When gaseous AsHMe2 (name: dimethylarsine) is calculated with binary-encounter-Bethe (BEB) theory on G0W0 levels//ωB97X-D3(BJ) (remark: not checked against measurements), the electron energy at the ionization cross section maximum is 64 eV.
When gaseous SiF2(OEt) (name: ethoxodifluorosilicon) is calculated with binary-encounter-Bethe (BEB) theory on G0W0 levels//ωB97X-D3(BJ) (remark: not checked against measurements), the electron energy at the ionization cross section maximum is 90 eV.
We ran binary-encounter-Bethe (BEB) theory on G0W0 levels//ωB97X-D3(BJ) on gaseous BCl3(SMe2) (name: trichloro(dimethyl sulfide)boron) (remark: not checked against measurements) and found that its electron energy at the ionization cross section maximum is 68 eV.
We ran binary-encounter-Bethe (BEB) theory on G0W0 levels//ωB97X-D3(BJ) on gaseous Al(CF3)3 (name: tris(trifluoromethyl)aluminium) (remark: not checked against measurements) and found that its electron energy at the ionization cross section maximum is 114 eV.
We ran binary-encounter-Bethe (BEB) theory on G0W0 levels//ωB97X-D3(BJ) on gaseous InMe(OtBu) (name: (tert-butoxo)(methyl)indium) (remark: not checked against measurements) and found that its electron energy at the ionization cross section maximum is 74 eV.
We ran binary-encounter-Bethe (BEB) theory on G0W0 levels//ωB97X-D3(BJ) on gaseous AlCl2(NHMe) (name: dichloro(methylamido)aluminium) (remark: not checked against measurements) and found that its electron energy at the ionization cross section maximum is 70 eV.
We ran binary-encounter-Bethe (BEB) theory on G0W0 levels//ωB97X-D3(BJ) on gaseous AsOBr3 (name: tribromooxoarsenic) (remark: not checked against measurements) and found that its electron energy at the ionization cross section maximum is 68 eV.
We ran binary-encounter-Bethe (BEB) theory on G0W0 levels//ωB97X-D3(BJ) on gaseous PH2(NEtMe) (name: (ethylmethylamino)phosphine) (remark: not checked against measurements) and found that its electron energy at the ionization cross section maximum is 70 eV.
We ran binary-encounter-Bethe (BEB) theory on G0W0 levels//ωB97X-D3(BJ) on gaseous SbH(NHMe)2 (name: hydridobis(methylamido)antimony) (remark: not checked against measurements) and found that its electron energy at the ionization cross section maximum is 68 eV.
We ran binary-encounter-Bethe (BEB) theory on G0W0 levels//ωB97X-D3(BJ) on gaseous TeHCl (name: chlorohydridotellurium) (remark: not checked against measurements) and found that its electron energy at the ionization cross section maximum is 58 eV.
When gaseous Si(NSi2H6) (name: (disilylamido)silicon) is calculated with binary-encounter-Bethe (BEB) theory on G0W0 levels//ωB97X-D3(BJ) (remark: not checked against measurements), the electron energy at the ionization cross section maximum is 60 eV.
We ran binary-encounter-Bethe (BEB) theory on G0W0 levels//ωB97X-D3(BJ) on gaseous SbFBr (name: bromofluoroantimony) (remark: not checked against measurements) and found that its electron energy at the ionization cross section maximum is 66 eV.
When gaseous SiHF (name: fluorosilylene) is calculated with binary-encounter-Bethe (BEB) theory on G0W0 levels//ωB97X-D3(BJ) (remark: not checked against measurements), the electron energy at the ionization cross section maximum is 74 eV.
When gaseous SiCl2(SH) (name: dichloro(sulfanyl)silicon) is calculated with binary-encounter-Bethe (BEB) theory on G0W0 levels//ωB97X-D3(BJ) (remark: not checked against measurements), the electron energy at the ionization cross section maximum is 64 eV.
We ran binary-encounter-Bethe (BEB) theory on G0W0 levels//ωB97X-D3(BJ) on gaseous n-C3F7OCH3 (name: heptafluoropropyl methyl ether) (remark: not checked against measurements) and found that its electron energy at the ionization cross section maximum is 112 eV.
When gaseous SeEtF (name: ethylfluoroselenium) is calculated with binary-encounter-Bethe (BEB) theory on G0W0 levels//ωB97X-D3(BJ) (remark: not checked against measurements), the electron energy at the ionization cross section maximum is 76 eV.